crystal; space group; case; method; E_f [eV/atom]; lab value
tetragonal Ba2ZnF6 (barium zinc fluoride); I4/mmm; -; HSE06 hybrid DFT; -3.51; -
monoclinic K2Mg2TeO6; C2/m; -; r2SCAN meta-GGA; -2.10; -
LiTiNbN3; Imm2; -; r2SCAN meta-GGA; -1.44; -
rhombohedral PbNiO3 (lead nickel oxide); R-3; -; r²SCAN+U; -1.11; -
tetragonal Th2N2ClF; P4/nmm; -; r2SCAN meta-GGA; -2.79; -
TlSe-type In0.5Ga0.5Se; -; -; r²SCAN+rVV10; -0.44; -
LiRh3; Imm2; -; r2SCAN meta-GGA; -0.14; -
Ti2AuN; P63/mmc; -; r²SCAN+rVV10; -1.26; -
hexagonal intermetallic Sr3TiBi5; P6_3/mcm; -; r²SCAN+rVV10; -0.71; -
cubic Rb2SeCl6; Fm-3m; -; r²SCAN+rVV10; -1.41; -
tetragonal intermetallic RbNa2; P4/nmm; -; vdW-DF3-opt2; 0.03; -
MgPdAs; F-43m; -; DFT (PBEsol); -0.56; -
tetragonal intermetallic AcPb2Bi; P4/mmm; -; r2SCAN meta-GGA; -0.55; -
orthorhombic La2O2(CO3); Cmcm; -; r²SCAN+D4; -3.07; -
rhombohedral In13N3 (indium nitride); R3m; -; r²SCAN+rVV10; -0.01; -
GeBr2; P-3; -; r²SCAN+rVV10; -0.56; -
orthorhombic BaPdH4 (barium palladium hydride); Immm; -; r²SCAN+rVV10; -0.48; -
monoclinic Cd2ZrF8·6H2O; C2/c; -; r²SCAN+rVV10; -1.91; -
SrBi; Cmcm; -; r2SCAN meta-GGA; -0.86; -
AuAlTe2; Ibam; -; r²SCAN+D4; -0.36; -
rhombohedral AgScS2 (silver scandium sulfide); R-3m; -; HSE06 hybrid DFT; -1.38; -
monoclinic NaAuO2 (sodium gold oxide); C2/m; -; HSE06 hybrid DFT; -0.72; -
hexagonal RbAcO2 (rubidium actinium oxide); P6_3/mmc; -; HSE06 hybrid DFT; -2.55; -
monoclinic Nd2CoAlO6 (neodymium cobalt aluminum oxide); P2_1/m; -; r²SCAN+U; -3.09; -
Ca(IO3)2; P21; -; r2SCAN meta-GGA; -1.10; Ca(IO3)2 (P21/c): formation enthalpy = -1002.5 kJ/mol, or -1.1545 eV/atom (single crystal, 298 K)
MgAgAlSb2; P-4m2; -; r2SCAN meta-GGA; -0.10; -
monoclinic IBrCl; C2/m; -; r²SCAN+rVV10; -0.10; -
tetragonal intermetallic Li2AlSn4; P4/mbm; -; r2SCAN meta-GGA; -0.11; -
monoclinic Ag11Sb5Si6Te22; C2; -; r²SCAN+rVV10; -0.07; -
orthorhombic ScCl2F; Immm; -; r²SCAN+rVV10; -3.10; -
Cu2ZnI6; P2; -; r²SCAN+rVV10; -0.22; -
triclinic Hg3O (mercury oxide); P-1; nonmagnetic calculation; r²SCAN+rVV10; -0.18; -